Simulation summary

DFT (PBEsol) gives an Ag_i^{×} center in Ag2Ba2Mg (No. 127) (30-atom host supercell) an electronic DOS in a window of about ±0.4 eV centered on the Fermi energy of 0.696 states/eV per atom. vdW-DF2 gives BaCaSb (No. 129) a ΔHf of -0.9 eV atom⁻¹. PET-MAD-S 1.6 (machine-learned potential) predicts that P substituting for Te in Sn2AsTe (R-3m) (1 in 7) has a substitution energy E_sub of 0.9 eV. r2SCAN meta-GGA gives Zn substituting for Cd (4-fold site) in Cd2OS (Pnma) (1 in 16) a substitution energy E_sub of -0.7 eV. PET-OMat-S (machine-learned potential) predicts that Al2Co3Pt2Ti3 (No. 12) has a ΔHf of -0.7 eV atom⁻¹. HSE06 hybrid DFT gives Co3Fe2Ni4 (No. 12) a net spin moment of 1.7 Bohr magnetons per atom. r2SCAN meta-GGA predicts that AuCa2Pt (No. 11) has an electronic DOS in a window of about ±0.2 eV centered on the Fermi energy of 0.324 states/eV per atom. DSH predicts that O8SnTi3 (No. 3) has a calculated max. energy gap near EF of 4.940 eV and a calculated HOMO-LUMO energy gap ΔEHL of 4.940 eV.